DFT results

orthorhombic MgSeO4 (magnesium selenate) (Cmcm), copper substitutional on magnesium, in equilibrium with the phases into which the crystal would decompose | r2SCAN with HSE06 band edges | formation energy for E_F in the middle of the band gap 0.39 eV
MgTi2O2(PO4)2 (P21/c), V on Mg's site, in the growth that favours it most | r2SCAN with HSE06 band edges (remark: further charges may be stable) | formation energy for E_F in the middle of the band gap -1.05 eV
rhombohedral WIn6O12 (R-3), chromium substitutional on indium, in the growth that favours it most | r2SCAN with HSE06 band edges | formation energy for E_F in the middle of the band gap 0.54 eV
LiTaO3 (Pnma), Cl on O's site, site 8d at 0.2 0.6 0.71, in the growth that favours it most | r2SCAN with HSE06 band edges (remark: further charges may be stable) | formation energy for E_F in the middle of the band gap 0.97 eV
orthorhombic ZnCdO2 (Pna21), cadmium interstitial, in the growth that favours it most | r2SCAN with HSE06 band edges (remark: further charges may be stable) | formation energy for E_F in the middle of the band gap 0.05 eV
orthorhombic C6H7BrO3 (P212121), chlorine substitutional on oxygen, site 4a at 0.18 0.53 0.74, in equilibrium with the phases into which the crystal would decompose | r2SCAN+rVV10 with HSE06 band edges | formation energy for E_F in the middle of the band gap 0.07 eV
tetragonal BiF5 (bismuth pentafluoride) (I4/m), antimony substitutional on bismuth, in equilibrium with the phases into which the crystal would decompose | r2SCAN+rVV10 with HSE06 band edges | formation energy for E_F in the middle of the band gap 0.25 eV
monoclinic aluminium niobate (C2/m), tungsten substitutional on niobium, in the growth that favours it most | r2SCAN with HSE06 band edges (remark: further charges may be stable) | formation energy for E_F in the middle of the band gap -0.82 eV